* cubic WNa2O4, neutral vacancy on the W sublattice (V_W), 56-atom cell, from the pure elements: PBEsol (remark: doubtful) ΔEf 17.47 eV
* CdTiCl6 (cadmium titanium chloride), Nb-for-Ti substitution (Nb_Ti) in a sheet, 1 in 4: LDA (remark: doubtful: it includes the strain energy of another functional's geometry) ΔE_sub 1.75 eV
* cubic Ba2Si (barium silicide) [Fm-3m, no. 225], (111) surface plane, 9.3 Å film: PET-OMat-S (machine-learned potential) γ_surf 0.27 J/m²
* trigonal In2AlSb3 (indium aluminum antimonide) [P3m1, no. 156]: PET-OMat-S (machine-learned potential) enthalpy of formation -0.11 eV per atom
* orthorhombic perovskite HfSrO3 [Pnma, no. 62]: PBEsol mean atomic volume 13.5 Å³/atom
* orthorhombic Ge2N2O (010) surface [Cmc21, no. 36], 8.7 Å film: HSE06@PBE ionization potential 7.46 eV
* SnPtSe4 [P2/m], sheet, 2 layers: optB88-vdW EA 4.99 eV
* Ag2GeO3 [Pmmn], (100) surface, 6.1 Å film: PET-OMAD-S (machine-learned potential) γ_surf 0.60 J/m²
* orthorhombic IrCoPd2As2 (iridium cobalt palladium arsenide) [Pmn21, no. 31], Ni-for-Pd substitution (Ni_Pd) (13-fold site), 25% Ni: LAK electronic density of states near the Fermi level (within about 0.4 eV) 0.402 states/eV per atom
* orthorhombic CoNi2Si6 (cobalt nickel silicide) [Immm, no. 71], (100) surface plane, 5.7 Å film: PBEsol (remark: doubtful) electronic density of states near the Fermi level (within about 0.2 eV) 0.506 states/eV per atom
* tetragonal NbCo2Al intermetallic [P4/mmm, no. 123]: MACE-MPA-0 (machine-learned potential) mean atomic volume 13.0 Å³/atom
* tetragonal ordered CdS0.6Te0.4 (100) surface [I-4m2, no. 119], 6.6 Å film: PBE+D4 theoretical direct gap Eg,dir 1.115 eV